{"formula": "MgHg4Se5", "sg": "I-4m2, tetragonal", "xc": "r2SCAN+rVV10", "remark": "71% if the elements aren't told apart", "relative area of the most exposed facet family in the Wulff construction [%]": 38}
{"formula": "Mn4FeGa", "sg": "C2/m", "xc": "DFT-r2SCAN", "remark": "53% if the elements aren't told apart", "relative area of the most exposed facet family in the Wulff construction [%]": 28}
{"formula": "MgHf3N4", "sg": "I4/mmm", "xc": "DFT-r2SCAN", "remark": "92% if the elements aren't told apart", "relative area of the most exposed facet family in the Wulff construction [%]": 58}
{"formula": "ScHf2Sn", "sg": "Cmcm, orthorhombic", "xc": "DFT-r2SCAN", "remark": "41% if the elements aren't told apart", "relative area of the most exposed facet family in the Wulff construction [%]": 27}
{"formula": "LiSc3Te4", "sg": "I4/mmm, tetragonal", "xc": "DFT-r2SCAN", "remark": "100% if the elements aren't told apart", "relative area of the most exposed facet family in the Wulff construction [%]": 66}
{"formula": "Mn5Fe5Si6", "sg": "Amm2, orthorhombic", "xc": "DFT-r2SCAN", "remark": "27% if the elements aren't told apart", "relative area of the most exposed facet family in the Wulff construction [%]": 18}
{"formula": "HfTa2C3", "sg": "Immm, orthorhombic", "xc": "r2SCAN+rVV10", "remark": "100% if the elements aren't told apart", "relative area of the most exposed facet family in the Wulff construction [%]": 67}
{"formula": "V2Pt3", "sg": "Immm, orthorhombic", "xc": "DFT-r2SCAN", "remark": "66% if the elements aren't told apart", "relative area of the most exposed facet family in the Wulff construction [%]": 35}
{"formula": "VCr2Si6", "sg": "C222, orthorhombic", "xc": "DFT-r2SCAN", "remark": "62% if the elements aren't told apart", "relative area of the most exposed facet family in the Wulff construction [%]": 38}
{"formula": "Sc3TiN4", "sg": "Cmmm, orthorhombic", "xc": "r2SCAN+rVV10", "remark": "100% if the elements aren't told apart", "relative area of the most exposed facet family in the Wulff construction [%]": 67}
{"formula": "ScTaB4", "sg": "Immm, orthorhombic", "xc": "r2SCAN+rVV10", "remark": "75% if the elements aren't told apart", "relative area of the most exposed facet family in the Wulff construction [%]": 51}
{"formula": "Hf5BN4", "sg": "I4/m, tetragonal", "xc": "DFT-r2SCAN", "remark": "92% if the elements aren't told apart", "relative area of the most exposed facet family in the Wulff construction [%]": 58.1}